Calculated properties

## tantalum diarsenide in #12, neutral As-site vacancy (6-fold site), 36-atom supercell at -0.8% equibiaxial strain parallel to (010), As-rich growth conditions
DFT-PBE results
remark: doubtful: it includes the strain energy of another functional's geometry
E$_{f}$: 2.32 eV

## ordered Mg$_{2}$Sn$_{0.5}$Si$_{0.5}$O$_{4}$ in #216, substitutional Cd impurity at the Mg site, on 1 of 8 sublattice sites
DFT-r2SCAN results
cell length a: 8.430 Å
mean dopant-site bond length (CN = 6): 2.244 Å
relative change in volume per atom: 3.308 %

## ordered Sc$_{0.5}$Ga$_{0.25}$Al$_{0.25}$N in #156, neutral native N interstitial, supercell size: 32 atoms
HSEsol results
remark: doubtful
calculated largest eigenvalue gap in the neighborhood of the Fermi level: 1.334 eV

## Li$_{11}$Mg in #187, neutral B in an interstitial position, 48-atom simulation cell, Li-rich chemical potentials
DFT-PBEsol results
E$_{f}$: 1.67 eV

## phenacite-type germanium nitride, (0001) facet, 6.2 Å thick layer
DFT-r2SCAN results
EA: 4.88 eV

## GaInO$_{3}$ in #148
DFT-PBE results
maximum zone-centre vibrational frequency of the computational cell: 608.6 1/cm

## Bi$_{2}$GeSeTe$_{3}$ in #160, two-dimensional crystal, 2 monolayers
rev-vdW-DF2 results
remark: doubtful: the k-mesh, or the interpolation on it, may be too coarse
N(E) within ~0.2 eV of E$_{F}$: 0.280 states/eV per atom

## ordered PbZr$_{0.5}$Ti$_{0.5}$O$_{3}$ in #107, substitutional Sb impurity at the Pb site, on 1 of 8 sublattice sites
DFT-PBE results
remark: doubtful: the moment doesn't fit the electron count, so bands are partly filled on this k-mesh
total magnetic moment per cell: 0.704 μB
largest atomic spin magnetic moment: 0.205 μB